Q: What does PET-MAD-S 1.6 (machine-learned potential) give for Ba2Li [I4/mcm] (remark: without LO-TO splitting)?
A: The highest phonon wavenumber at q = 0 (without LO–TO splitting) is 212 cm^-1.

Q: What does PBEsol give for CoMo [No. 123] (remark: without LO-TO splitting)?
A: The highest phonon wavenumber at q = 0 (without LO–TO splitting) is 237 cm^-1.

Q: What does HSE06 give for Sc₂Ca₂O₅ [No. 123] (remark: without LO-TO splitting)?
A: The highest phonon wavenumber at q = 0 (without LO–TO splitting) is 797 cm^-1.

Task: estimate the HSE06 result for tungsten(VI) oxide (WO₃) [No. 129] (shear strain of +4.5% between the [001] and [110] directions) (remark: without LO-TO splitting).
Answer: highest phonon wavenumber at q = 0 (without LO–TO splitting) 1078 cm^-1

Task: estimate the PET-OMat-S (machine-learned potential) result for ZnHgCd₂S₄ [No. 160] (+3% uniaxial deformation along [11̄00], cell otherwise fixed) (remark: without LO-TO splitting).
Answer: highest phonon wavenumber at q = 0 (without LO–TO splitting) 293 cm^-1

Task: estimate the PBEsol result for TaW2Mo2C5 [P3m1] (remark: without LO-TO splitting).
Answer: highest phonon wavenumber at q = 0 (without LO–TO splitting) 735 cm^-1

Task: estimate the PBEsol result for LuSr₂PO₆ [No. 225] (initial structure: C2/m) (remark: without LO-TO splitting).
Answer: highest phonon wavenumber at q = 0 (without LO–TO splitting) 834 cm^-1

Task: estimate the N12 result for B₃GaN₄ [No. 156] (remark: without LO-TO splitting).
Answer: highest phonon wavenumber at q = 0 (without LO–TO splitting) 1246 cm^-1

Q: What does r²SCAN give for Ba2LuPO6 [Fm-3m] (on the lattice of Ba2LuSbO6) (remark: without LO-TO splitting)?
A: The highest phonon wavenumber at q = 0 (without LO–TO splitting) is 603 cm^-1.

Q: What does AM05 give for NaC₂Se₂ [No. 12] (remark: without LO-TO splitting)?
A: The highest phonon wavenumber at q = 0 (without LO–TO splitting) is 1419 cm^-1.

Q: What does MACE-MPA-0 (machine-learned potential) give for HgSnSrO₂Br₂ [No. 8] (remark: without LO-TO splitting)?
A: The highest phonon wavenumber at q = 0 (without LO–TO splitting) is 495 cm^-1.

Task: estimate the LDA result for Ba2H3Br [P-3m1] (on the lattice of Ba2H3I) (remark: without LO-TO splitting).
Answer: highest phonon wavenumber at q = 0 (without LO–TO splitting) 888 cm^-1

Q: What does PBEsol give for Au₂La₂SbP [No. 156] (remark: without LO-TO splitting)?
A: The highest phonon wavenumber at q = 0 (without LO–TO splitting) is 217 cm^-1.

Q: What does MACE-MPA-0 (machine-learned potential) give for VMo3N4 [P-3m1] (remark: without LO-TO splitting)?
A: The highest phonon wavenumber at q = 0 (without LO–TO splitting) is 601 cm^-1.

Task: estimate the PBEsol result for GaRh₂BaAs [No. 107] (+1% biaxial strain parallel to (100)) (remark: without LO-TO splitting).
Answer: highest phonon wavenumber at q = 0 (without LO–TO splitting) 266 cm^-1

Task: estimate the MACE-MPA-0 (machine-learned potential) result for ZrHfB₄ [No. 71] (remark: without LO-TO splitting).
Answer: highest phonon wavenumber at q = 0 (without LO–TO splitting) 731 cm^-1

Q: What does PBEsol give for bismuth(III) oxide (Bi₂O₃) [No. 167] (remark: without LO-TO splitting)?
A: The highest phonon wavenumber at q = 0 (without LO–TO splitting) is 510 cm^-1.

Q: What does HSE06 give for PdPtSi₄ [No. 123] (at 5 GPa) (remark: without LO-TO splitting)?
A: The highest phonon wavenumber at q = 0 (without LO–TO splitting) is 429 cm^-1.

Q: What does MACE-MPA-0 (machine-learned potential) give for Bi₂SrBaO₂Te₃ [No. 8] (constrained to the BaSrBi₂O₂Se₃ lattice) (remark: without LO-TO splitting)?
A: The highest phonon wavenumber at q = 0 (without LO–TO splitting) is 531 cm^-1.

Q: What does N12 give for Al₃In₃P₂Sb₄ [No. 156] (remark: without LO-TO splitting)?
A: The highest phonon wavenumber at q = 0 (without LO–TO splitting) is 431 cm^-1.

Task: estimate the Stillinger-Weber (force field) result for HgZn4Te5 [R3m] (remark: without LO-TO splitting).
Answer: highest phonon wavenumber at q = 0 (without LO–TO splitting) 275 cm^-1

Task: estimate the PET-OMat-S+D3(BJ) (machine-learned potential) result for BiPS2I2 [Pm] (on the lattice of BiPSe2I2) (remark: without LO-TO splitting).
Answer: highest phonon wavenumber at q = 0 (without LO–TO splitting) 414 cm^-1

Task: estimate the PBEsol result for HfZnLa₂O₆ [No. 148] (constrained to the La₂ZnPtO₆ lattice) (remark: without LO-TO splitting).
Answer: highest phonon wavenumber at q = 0 (without LO–TO splitting) 750 cm^-1

Task: estimate the PET-OMat-S (machine-learned potential) result for AlY₅N₆ [No. 65] (constrained to the Sc₅AlN₆ lattice) (remark: without LO-TO splitting).
Answer: highest phonon wavenumber at q = 0 (without LO–TO splitting) 729 cm^-1